Crystal & Space group & Functional & Density of states at the Fermi level [per eV per atom] \\
\hline
orthorhombic La$_{3}$Y$_{2}$Au$_{3}$ & Immm & r2SCAN & 0.85 \\
orthorhombic ordered LaIn$_{0.5}$Al$_{1.5}$ & Fmmm & r2SCAN & 0.50 \\
monoclinic Sr$_{3}$AlSi$_{3}$ & C2/m & r2SCAN & 0.24 \\
FeRh6Ga & C2/m & r2SCAN & 0.73 \\